Computed values

| crystal | space group | theory | result |
|---|---|---|---|
| Tl2NpO2F4 | C2/m | DFT-r2SCAN | net moment 0.11 μB/atom |
| Cu2MnZr8(PO4)12 | P-1 | r2SCAN+U | mean Bader basin volume (Cu) 18.3 Å³; mean Bader basin volume (Mn) 12.6 Å³; mean Bader basin volume (Zr) 10.1 Å³; mean Bader basin volume (P) 2.8 Å³; mean Bader basin volume (O) 16.8 Å³ |